Within HSE06, ilmenite-type TiSnO$_{3}$ (No. 148) is found to have a calculated lowest direct bandgap of 2.39 eV.
The (130) face of Y$_{4}$TeS$_{2}$ (No. 63) was studied in r²SCAN+rVV10, where its surface formation energy equals 0.91 J/m2.
The (10-13) surface of YPt2Al (P63/mmc) was studied in r2SCAN, where its surface formation energy equals 1.46 J/m2.
Within r2SCAN, the (111) face of Fe$_{3}$Ni$_{13}$ (No. 229) is found to have a surface formation energy of 2.23 J/m2.
Within r2SCAN, trigonal MnTlTeO6 (P312, no. 149) is found to have a G of 46 GPa and a Young's modulus (Y) of 118 GPa.
Within r2SCAN, the (110) face of LaPd$_{3}$Se$_{4}$ (No. 223) is found to have a non-dissociative CH$_{4}$ adsorption energy with the r2SCAN functional of -0.13 eV.
The (0001) face of BiRu$_{2}$O$_{6}$ (No. 162) was studied in r2SCAN, where its valence band maximum below the vacuum level equals 4.26 eV.
Within r2SCAN, La3RhO6 (R-3) is found to have a G of 45 GPa and a Young's modulus (Y) of 121 GPa.